DFT-r2SCAN gives AgTlTe$_{2}$ [I$\bar{4}$m2] a DOS within ~0.2 eV of E$_{F}$ of 0.360 states/eV per atom and an average electron speed at the Fermi level of 8.524 10⁵ m/s.
DFT-PBEsol predicts that Sc$_{6}$FeSb$_{2}$ [P$\bar{6}$2m] (-3% biaxial strain parallel to (0001)) has a DOS within ~0.2 eV of E$_{F}$ of 0.906 states/eV per atom, an energy difference ΔE with respect to the unstrained lattice of 18.72 meV per atom and a half-trace of the in-plane stress tensor (compression negative) of -4.792 GPa.
PET-MAD-S 1.6 (machine-learned potential) predicts that VTaCSi [R3m] (-1% [0001] uniaxial strain) has an energy difference ΔE with respect to the unstrained lattice of 1.160 meV per atom and a uniaxial stress (+ tensile, − compressive) of -2.967 GPa.
GW (G0W0@PBE) predicts that rock salt MgTe (+1.5% biaxial strain parallel to (001)) has a calculated band-gap energy of 1.07 eV. In the lab, unstrained MgTe (phase not stated) shows a band gap of 3.5 eV (approximate).
DFT-r2SCAN gives KNaH2S2 [Pm] (-1.5% biaxial strain in the (001) plane) an energy difference ΔE with respect to the unstrained lattice of 1.124 meV per atom and a half-trace of the in-plane stress tensor (compression negative) of -0.628 GPa.
DFT-PBE gives Pb$_{2}$HfTiO$_{6}$ [Fm$\bar{3}$m] a directionally averaged hole effective mass (harmonic mean) of 0.466 m_e.
Stillinger-Weber (force field) predicts that 6H-ZnS (initialized in form 2 of P63mc) has an elastic stiffness c44 of 20.55 GPa and a ΔE relative to the WZ phase of 0.00 meV per atom.
LAK predicts that TiNb$_{3}$Co$_{8}$ [P$\bar{4}$m2] has a calculated band-gap energy of 0.00 eV.